First-principles data

unsupported ultrathin film of rutile-phase GeO₂ (P42/mnm) consisting of 4 cation planes parallel to (110), (2×1) cell, 5 H₂O(ads)/36 Å² on each side by LDA on r2SCAN+rVV10 geometries (remark: not checked against measurements; some molecules are loosely bound and turn easily; sensitive to the arrangement of H) => absolute vacuum-level difference between the two surfaces 0.00 eV
unsupported 8-cation-layer HfO₂ (011) slab cleaved from the monoclinic P21/c phase, after adsorption of 3 HF per 37 Å² on each of the two surfaces by PBEsol on r2SCAN+rVV10 geometries (remark: not checked against measurements; sensitive to the arrangement of H) => absolute vacuum-level difference between the two surfaces 0.00 eV
a free-standing (001) film of 6 cation layers cut from tetragonal (P42/nmc) Hf0.5Zr0.5O2, indexed on a 3.6 × 3.6 × 5.2 Å cell, Hf and Zr in alternate planes, with 1 HCl taken up on each face per 26 Å² cell by r2SCAN+rVV10 (remark: not checked against measurements; the film left that phase as it relaxed, and what it became depends on the search; sensitive to the arrangement of H) => absolute vacuum-level difference between the two surfaces 0.00 eV
substrate-free film of 6 cation layers cut parallel to (10-10) from a wurtzite-type GaN crystal (P63mc), (2×1) cell, 3 H₂O(ads)/33 Å² on each side by PBEsol on r2SCAN+rVV10 geometries (remark: not checked against measurements; some molecules are loosely bound and turn easily; sensitive to the arrangement of H) => absolute vacuum-level difference between the two surfaces 0.00 eV
freestanding ZrO₂ membrane with (112) faces and 8 cation layers, derived from the tetragonal P42/nmc polymorph, indexing cell 3.6 Å × 3.6 Å × 5.2 Å, H₂O uptake of 2 per 37 Å² per side by r2SCAN+rVV10 (remark: not checked against measurements; it may have no barrier to the lower form; sensitive to the arrangement of H; only metastable) => absolute vacuum-level difference between the two surfaces 0.00 eV, IE shift vs. bare film (from bulk Ev, avg. of both faces) 0.72 eV
cubic MgO (110) slab model (rock salt, Fm-3m, 10 cation layers, no substrate), (2×2) cell, NH-for-O substitution at a coverage of 2 per 50 Å² on each side by r2SCAN+rVV10 (remark: not checked against measurements; sensitive to the arrangement of H) => absolute vacuum-level difference between the two surfaces 0.21 eV, IE shift vs. bare film (from bulk Ev, avg. of both faces) 0.17 eV
a free-standing (101) film of 6 cation layers cut from rutile (P42/mnm) TiO2, 2×1 cell, with 2 NH3 taken up on each face per 50 Å² cell by PBEsol on r2SCAN+rVV10 geometries (remark: not checked against measurements; sensitive to the arrangement of H) => absolute vacuum-level difference between the two surfaces 0.00 eV
substrate-free alpha-Al₂O₃ film (R-3c corundum) with (11-20) orientation and 6 layers of cations, indexing cell 4.8 Å × 4.8 Å × 13.0 Å, H₂O uptake of 1 per 36 Å² per side by r2SCAN on r2SCAN+rVV10 geometries (remark: not checked against measurements; sensitive to the arrangement of H) => absolute vacuum-level difference between the two surfaces 0.00 eV